Computed values

Crystal  Space group  System  Functional  Remark  Formation enthalpy [eV]
ordered In0.2Ga0.6Al0.2Sb  Imm2  neutral aluminum antisite on the antimony site (site 5 of 5), 30-atom cell, from the pure elements  DFT (PBE)  -  1.5
NiCo3Si8  Pm-3m  neutral nickel antisite on the silicon site, 24-atom cell, from the pure elements  DFT (LDA)  doubtful: it includes the strain energy of another functional's geometry  1.3
NbSi3C4  P3m1  neutral Si vacancy (site 3 of 3), 32-atom cell, from the pure elements  optB88-vdW  doubtful: it includes the strain energy of another functional's geometry  5.7
SnGeSi  P3m1  neutral Ge-on-Si antisite (next to 3 Ge and 1 Sn), 24-atom cell, from the pure elements  optB88-vdW  doubtful: it includes the strain energy of another functional's geometry  -0.2
ordered WS0.5Se1.5  P3m1  neutral missing selenium atom (site 2 of 3), 24-atom cell, from the pure elements  PBE+D3(BJ)  -  3.1
In2Ga3AlP6  P3m1  neutral Ga vacancy (site 2 of 3), 36-atom cell, from the pure elements  DFT (PBEsol)  -  4.4
W2S3Se  P3m1  neutral Se vacancy, 24-atom cell, from the pure elements  PET-MAD-S 1.6+D3(BJ) (machine-learned potential)  -  3.0
La2Mg17  P63/mmc  neutral missing lanthanum atom (18-fold site), 38-atom cell, La-rich  PW91  doubtful: it includes the strain energy of another functional's geometry  2.5
ordered AlAs0.5Sb0.5  P-4m2  neutral missing antimony atom, 32-atom cell, from the pure elements  DFT (PBEsol)  -  2.8
Al2PtLi  Fm-3m  neutral aluminum antisite on the lithium site, 32-atom cell, from the pure elements  DFT (r2SCAN)  doubtful  1.9
MoZrS4  Pmma  neutral missing sulfur atom (next to 1 Mo and 2 Zr), 24-atom cell, from the pure elements  rSCAN  doubtful: it includes the strain energy of another functional's geometry  2.0
Ni3CoSi8  Pm-3m  neutral cobalt self-interstitial, 24-atom cell, from the pure elements  PET-OMat-S (machine-learned potential)  -  -0.1
Na3Bi  Fm-3m  neutral Bi vacancy, 32-atom cell, Bi-rich  DFT (PBEsol)  doubtful  2.2
SnTiCd2O6  R3  neutral missing titanium atom, 40-atom cell, from the pure elements  LAK  doubtful: it includes the strain energy of another functional's geometry  16.1
Sn2PbBaF8  -  neutral missing fluorine atom (site 4 of 4) in a sheet, 24-atom cell, from the pure elements  DFT (PBE)  -  5.0
PbSnSe2  R-3m  neutral Se vacancy, 28-atom cell, from the pure elements  DFT (PBEsol)  -  2.1
NiCo2Si6  C2/m  neutral missing nickel atom, 36-atom cell, from the pure elements  DFT (PBEsol)  -  2.5
Si2GeN4  P21/m  neutral missing silicon atom (site 2 of 2), 28-atom cell, from the pure elements  PET-OMat-S (machine-learned potential)  -  11.3
HfSSe  P-6m2  neutral sulfur self-interstitial, 24-atom cell, from the pure elements  rev-vdW-DF2  doubtful: it includes the strain energy of another functional's geometry  0.2
MgSn2Br6  P-31m  neutral Sn vacancy, 27-atom cell, from the pure elements  SevenNet-l3i5+D3(BJ) (machine-learned potential)  -  1.3
MoIr  P-6m2  neutral N interstitial, 36-atom cell, Mo-rich  DFT (PBE)  doubtful: it includes the strain energy of another functional's geometry  2.0
AlIn2P2As  P3m1  neutral missing arsenic atom, 24-atom cell, from the pure elements  PET-OMat-S (machine-learned potential)  -  1.8
LiRh  P-6m2  neutral Li interstitial, 36-atom cell, Li-rich  DFT (PBE)  doubtful: it includes the strain energy of another functional's geometry  1.4
ordered Hf0.125Ti0.875Si  Pm  neutral missing titanium atom (site 1 of 7), 32-atom cell, from the pure elements  r²SCAN+SOC  doubtful: it includes the strain energy of another functional's geometry  3.5